1. BaCa3S4 in P4/mmm: DFT (r2SCAN) C33 122.0 GPa, C44 27.96 GPa, ν_H 0.236, aggregate compressional wave velocity V_P 5.737 km/s, polycrystalline shear wave velocity 3.374 km/s, elastic Debye temperature θ_D 375.4 K
2. In₂GaAl₂BAs₆ in P1, Cm order with 50% unlike pairs: DFT (r2SCAN) total energy with respect to the Cm configuration with 30% unlike-atom pairs -2.205 meV per atom
3. La₂PdNiBi₂ in P6̄m2: AM05 atomic volume 24.9 A^3/atom
4. Re₂GaC in C2/m: PET-OMAD-S (machine-learned potential) bulk modulus K 251 GPa
5. PdCo₃SiGe₃ in Cm: r2SCAN+rVV10 formation energy from the elements -0.14 eV per atom
6. Ti₅Al₃ in I4/mcm: DFT (r2SCAN) net magnetic moment μ 0.43 μB per atom
7. MnPt₂Al in Cmmm, +2% biaxial strain in the (010) plane: WC (remark: not the ground state) net magnetic moment μ 1.07 μB per atom
8. Sc₂CoGaGe in C2/m, -3% uniaxial strain along [100]: DFT (r2SCAN) atomic volume 16.8 A^3/atom